Compound; Symmetry; Functional; Magnetic moment per atom [μ_B/atom]
TlBa2NbO6; Fm-3m; r²SCAN; 0.00
WUC₂; Pnma; r²SCAN; 0.00